Computed values

Compound  Symmetry  Method  Mixing enthalpy with respect to P4̄m2 LiAgSnSb₂ and P4̄m2 LiAgSnAs₂ [meV atom⁻¹]
LiAgSnSbAs  Pmm2  PET-OMat-S (machine-learned potential)  9.753